Calculated properties

Calculations on tetragonal Cs6CoZnCl10 (cesium cobalt zinc chloride) (I-42m) with PBEsol yield an a of 9.126 Å, a lattice constant c of 14.29 Å, a D_calc of 3.562 g/cm^3, a ⟨d_NN⟩ of 2.769 Å, a shortest Cl nearest-neighbour distance of 2.221 Å and a d_max from Cl to its first coordination shell of 3.572 Å.